Relaxed structures from a DFT study of In on Ga's site next to interstitial Be in GaN (P63mc)

They can include metastable forms, forms that only their symmetry keeps from distorting, and reference structures, such as a clean host or a free molecule. Many lattices were held, and may come from another functional. Learned potentials proposed many of the starting structures, and made any amorphous part.

A supercell with the defect (1 Be, 35 Ga, 1 In and 36 N atoms, charge +2), relaxed in r2SCAN:
73
Lattice="-7.9599 2.7574 5.1846 7.9599 -2.7574 5.1846 4.7759 8.2721 5.1846" pbc="T T T"
N 0.007 1.775 1.943
Ga -1.589 0.865 2.601
Ga 1.603 0.865 2.592
N 6.385 -1.847 4.538
N -1.593 0.917 4.547
N 1.579 0.901 4.53
N 3.162 3.702 4.519
N 4.756 0.911 4.567
N 0 3.66 4.594
N -3.169 3.684 4.668
Ga 4.777 -0.962 5.145
Ga 6.361 1.834 5.067
Ga 3.143 1.856 5.144
Ga -3.17 1.828 5.211
Ga 0 1.803 5.211
Ga -1.585 4.595 5.247
Ga 1.592 4.599 5.21
Ga 4.763 4.604 5.166
Ga 3.222 7.366 5.222
Be 8.025 2.785 6.879
N 4.798 -1.048 7.076
N -0.005 1.845 7.142
N 3.081 1.922 7.075
N 6.623 1.974 7.07
N 7.99 4.444 7.116
N 1.562 4.621 7.144
N 4.735 4.606 7.124
N -0.025 7.345 7.149
N 6.383 7.302 7.125
N -3.195 1.813 7.158
N -4.808 4.617 7.157
N -1.609 4.592 7.181
N 3.194 7.325 7.152
In 4.805 0.937 7.743
Ga -1.572 0.947 7.785
Ga 1.577 0.928 7.775
Ga -3.211 3.671 7.778
Ga -0.005 3.674 7.765
Ga 3.135 3.707 7.769
Ga -1.62 6.44 7.766
Ga 1.58 6.447 7.764
Ga 4.773 6.438 7.789
Ga 7.965 6.404 7.766
Ga -4.794 6.453 7.772
Ga 0.002 9.182 7.765
Ga 8.001 0.74 7.888
Ga 6.243 3.781 7.888
Ga 9.744 3.785 7.911
N 1.602 0.92 9.727
N 0.011 3.667 9.717
N 3.199 3.668 9.728
N -1.602 6.45 9.716
N 1.594 6.439 9.722
N 4.78 6.429 9.732
N 7.952 6.402 9.7
N -3.174 9.196 9.728
N 0.012 9.213 9.723
N 6.356 3.677 9.78
N 9.572 3.692 9.789
Ga 1.619 4.582 10.274
Ga -0.002 7.389 10.272
Ga 0.008 1.829 10.356
Ga 3.174 1.836 10.394
Ga 4.759 4.613 10.397
Ga 7.959 4.6 10.398
Ga 6.375 7.344 10.363
Ga 3.192 7.353 10.358
Ga -1.587 10.113 10.36
N 4.741 4.614 12.331
N 1.483 4.692 12.303
N 3.252 7.39 12.309
N 6.396 7.364 12.313
Ga 4.824 6.451 12.967

A supercell with the defect (1 Be, 35 Ga, 1 In and 36 N atoms, charge +2), relaxed in HSE06:
73
Lattice="-7.9599 2.7574 5.1846 7.9599 -2.7574 5.1846 4.7759 8.2721 5.1846" pbc="T T T"
N 0.006 1.78 1.946
Ga -1.589 0.865 2.601
Ga 1.602 0.867 2.593
N 6.385 -1.846 4.539
N -1.593 0.917 4.548
N 1.58 0.902 4.531
N 3.162 3.701 4.521
N 4.758 0.912 4.567
N 0 3.661 4.592
N -3.17 3.684 4.667
Ga 4.778 -0.961 5.146
Ga 6.362 1.835 5.064
Ga 3.144 1.855 5.146
Ga -3.171 1.828 5.21
Ga 0 1.803 5.211
Ga -1.586 4.595 5.246
Ga 1.592 4.6 5.209
Ga 4.765 4.605 5.167
Ga 3.222 7.366 5.221
Be 8.023 2.785 6.875
N 4.798 -1.045 7.078
N -0.006 1.844 7.142
N 3.085 1.92 7.078
N 6.62 1.973 7.073
N 7.989 4.442 7.117
N 1.564 4.62 7.144
N 4.738 4.605 7.127
N -0.023 7.345 7.148
N 6.383 7.304 7.127
N -3.194 1.813 7.159
N -4.808 4.616 7.157
N -1.609 4.593 7.18
N 3.195 7.326 7.152
In 4.803 0.935 7.745
Ga -1.571 0.946 7.785
Ga 1.577 0.928 7.775
Ga -3.21 3.671 7.776
Ga -0.005 3.673 7.762
Ga 3.137 3.706 7.768
Ga -1.618 6.44 7.763
Ga 1.582 6.446 7.761
Ga 4.772 6.438 7.788
Ga 7.965 6.41 7.768
Ga -4.788 6.45 7.774
Ga 0.002 9.182 7.763
Ga 8 0.744 7.888
Ga 6.245 3.779 7.888
Ga 9.74 3.783 7.91
N 1.602 0.92 9.729
N 0.01 3.668 9.716
N 3.197 3.67 9.729
N -1.602 6.449 9.715
N 1.594 6.438 9.721
N 4.779 6.43 9.733
N 7.953 6.403 9.701
N -3.174 9.195 9.729
N 0.012 9.21 9.724
N 6.356 3.678 9.779
N 9.572 3.692 9.788
Ga 1.617 4.583 10.27
Ga -0.001 7.387 10.268
Ga 0.007 1.829 10.357
Ga 3.173 1.837 10.393
Ga 4.758 4.613 10.397
Ga 7.959 4.599 10.396
Ga 6.374 7.344 10.363
Ga 3.192 7.353 10.359
Ga -1.587 10.113 10.359
N 4.741 4.613 12.331
N 1.481 4.692 12.304
N 3.248 7.388 12.312
N 6.395 7.363 12.315
Ga 4.823 6.451 12.967

A supercell with the defect (1 Be, 35 Ga, 1 In and 36 N atoms, charge +2), relaxed in PBEsol:
73
Lattice="-7.9599 2.7574 5.1846 7.9599 -2.7574 5.1846 4.7759 8.2721 5.1846" pbc="T T T"
N 0.007 1.777 1.944
Ga -1.588 0.866 2.603
Ga 1.603 0.867 2.594
N 6.385 -1.847 4.539
N -1.593 0.917 4.548
N 1.579 0.901 4.531
N 3.163 3.701 4.521
N 4.756 0.91 4.565
N 0 3.661 4.594
N -3.17 3.683 4.671
Ga 4.777 -0.961 5.145
Ga 6.36 1.833 5.066
Ga 3.143 1.855 5.145
Ga -3.171 1.827 5.211
Ga 0 1.803 5.212
Ga -1.585 4.595 5.246
Ga 1.593 4.599 5.21
Ga 4.764 4.604 5.168
Ga 3.222 7.366 5.222
Be 8.027 2.786 6.858
N 4.798 -1.05 7.075
N -0.006 1.844 7.142
N 3.08 1.922 7.075
N 6.617 1.971 7.069
N 7.989 4.451 7.117
N 1.563 4.621 7.144
N 4.737 4.607 7.125
N -0.024 7.345 7.148
N 6.382 7.305 7.126
N -3.194 1.814 7.158
N -4.808 4.616 7.157
N -1.608 4.592 7.18
N 3.195 7.326 7.152
In 4.802 0.935 7.746
Ga -1.572 0.947 7.786
Ga 1.577 0.927 7.776
Ga -3.21 3.671 7.776
Ga -0.004 3.674 7.764
Ga 3.138 3.707 7.769
Ga -1.618 6.44 7.764
Ga 1.581 6.447 7.762
Ga 4.774 6.439 7.789
Ga 7.965 6.408 7.768
Ga -4.79 6.452 7.774
Ga 0.001 9.182 7.764
Ga 8 0.743 7.888
Ga 6.244 3.778 7.888
Ga 9.741 3.785 7.912
N 1.602 0.92 9.728
N 0.01 3.666 9.716
N 3.199 3.669 9.728
N -1.603 6.45 9.715
N 1.594 6.439 9.721
N 4.779 6.43 9.733
N 7.952 6.403 9.701
N -3.174 9.195 9.729
N 0.012 9.212 9.723
N 6.356 3.677 9.781
N 9.572 3.692 9.79
Ga 1.619 4.582 10.272
Ga -0.002 7.388 10.27
Ga 0.007 1.829 10.358
Ga 3.172 1.837 10.394
Ga 4.759 4.613 10.398
Ga 7.959 4.6 10.397
Ga 6.374 7.343 10.365
Ga 3.192 7.353 10.36
Ga -1.588 10.113 10.361
N 4.742 4.614 12.331
N 1.489 4.688 12.304
N 3.251 7.389 12.31
N 6.395 7.364 12.314
Ga 4.823 6.45 12.969

A supercell with the defect (1 Be, 35 Ga, 1 In and 36 N atoms, charge +2), relaxed in RPBE:
73
Lattice="-7.9599 2.7574 5.1846 7.9599 -2.7574 5.1846 4.7759 8.2721 5.1846" pbc="T T T"
N 0.007 1.774 1.941
Ga -1.588 0.866 2.603
Ga 1.604 0.863 2.591
N 6.385 -1.847 4.538
N -1.593 0.918 4.547
N 1.579 0.9 4.529
N 3.162 3.702 4.519
N 4.754 0.91 4.567
N 0 3.661 4.596
N -3.17 3.684 4.669
Ga 4.776 -0.962 5.143
Ga 6.359 1.833 5.065
Ga 3.142 1.856 5.143
Ga -3.17 1.828 5.211
Ga 0.001 1.802 5.212
Ga -1.585 4.594 5.247
Ga 1.593 4.599 5.211
Ga 4.763 4.604 5.167
Ga 3.223 7.367 5.224
Be 8.028 2.787 6.857
N 4.799 -1.049 7.074
N -0.005 1.845 7.143
N 3.08 1.923 7.074
N 6.621 1.972 7.069
N 7.991 4.449 7.117
N 1.562 4.622 7.146
N 4.735 4.606 7.123
N 6.383 7.301 7.124
N -3.195 1.813 7.158
N -4.809 4.617 7.157
N -1.61 4.592 7.183
N -0.026 7.346 7.15
N 3.195 7.325 7.154
In 4.806 0.938 7.742
Ga -1.572 0.948 7.785
Ga 1.578 0.927 7.776
Ga -3.213 3.671 7.777
Ga -0.005 3.674 7.764
Ga 3.137 3.708 7.771
Ga -1.621 6.44 7.765
Ga 1.58 6.448 7.764
Ga 4.774 6.438 7.79
Ga 7.965 6.401 7.764
Ga -4.795 6.454 7.771
Ga 0.002 9.184 7.765
Ga 8.001 0.74 7.89
Ga 6.243 3.779 7.89
Ga 9.745 3.786 7.914
N 1.602 0.92 9.728
N 0.011 3.666 9.718
N 3.201 3.667 9.728
N 1.594 6.439 9.723
N 4.78 6.429 9.733
N 7.951 6.402 9.698
N -1.604 6.45 9.717
N -3.175 9.196 9.728
N 0.012 9.214 9.724
N 6.357 3.676 9.783
N 9.571 3.692 9.793
Ga 1.62 4.581 10.273
Ga -0.003 7.39 10.271
Ga 0.007 1.829 10.357
Ga 3.173 1.836 10.393
Ga 4.76 4.613 10.399
Ga 7.958 4.6 10.398
Ga 6.376 7.343 10.364
Ga 3.192 7.353 10.358
Ga -1.588 10.113 10.36
N 4.74 4.615 12.332
N 1.489 4.69 12.304
N 3.254 7.391 12.307
N 6.397 7.365 12.313
Ga 4.825 6.452 12.968
